Ga2Al3O8 in C2/m, (010) plane strained biaxially by +1% by HSE06 => calculated Eg 0.00 eV
Hg3WN4 in I-42m by HSE06 => calculated Eg 0.78 eV
stannite Cu2CdGeSe4 in I-42m, -3.6% biaxial strain in the (001) plane by GW (G0W0@r²SCAN) => calculated Eg 0.37 eV; vs experimental value: unstrained Cu2CdGeSe4 (stannite, I-42m): band gap 1.29 eV (300 K, indirect)
Cs2Te5 in C2/m by HSE06 => calculated Eg 1.15 eV
ordered Sc0.5In0.5N in R3m, (0001) in-plane biaxial strain of -1.5%, no out-of-plane cell relaxation by LDA => calculated Eg 1.60 eV
CsLiSe in P4/nmm by HSE06@PBE => calculated Eg 3.35 eV
ZrTiAg in I4mm, -2% uniaxial strain along [100] by HSE06 => calculated Eg 0.00 eV
ordered MoSe0.25Te1.75 in Cm by HSE06 => calculated Eg 1.14 eV
InGaAl3As5 in R3m, on the lattice of InGaAl3P5 by r²SCAN+rVV10 => calculated Eg 1.00 eV
pseudowollastonite-type SrSiO3, (100) plane strained biaxially by -0.8% by OFR2 => calculated Eg 4.72 eV
ZrSSe in Pnma by HSE06 => calculated Eg 1.47 eV; vs experimental value: ZrSSe (P-3m1): band gap 1.46 eV (single crystal, n-type, approximate)
MgCu2SiS4 in Pmn21, (010) plane strained biaxially by -1.2% by HSE06 => calculated Eg 3.18 eV; vs experimental value: unstrained MgCu2SiS4 (orthorhombic, Pmn21): band gap 3.2 eV
TiRh3 in Pm-3m, -1.5% uniaxial strain along [111] by HSE03 => calculated Eg 0.00 eV; vs experimental value: unstrained TiRh3 (Pm-3m): band gap 0 eV (a metal, no gap)
SrSc2S2Se2 in Cccm by r²SCAN => calculated Eg 2.44 eV
Ga4B2N4AsP in Cm by TASK => calculated Eg 1.74 eV
Be3Hg5S6Se2 in P3m1 by HSE06 => calculated Eg 0.33 eV